DFT results

Calculations on Ca<sub>3</sub>Ti<sub>5</sub>O<sub>12</sub> (space group C2/c) with r²SCAN+U shifted to the HSE06 gap yield a calculated E<sub>onset</sub> − E<sub>g</sub> of 0.05 eV, a direct absorption edge (α = 10 μm⁻¹) of 5.76 eV, a 589 nm absorption coefficient due to k-conserving transitions of 0.00 per μm and an ideal PCE at 0.5 μm absorber thickness (direct transitions only) of 14.1 %. With r²SCAN+rVV10 shifted to the HSE06 gap, we obtain for KCeGeS4 (space group P21) a direct absorption edge (α = 1 μm⁻¹) of 3.35 eV, a calculated E<sub>onset</sub> − E<sub>g</sub> of 0.11 eV, a direct absorption edge (α = 10 μm⁻¹) of 5.32 eV, a 589 nm absorption coefficient due to k-conserving transitions of 0.00 per μm and an ideal PCE at 0.5 μm absorber thickness (direct transitions only) of 1.1 %.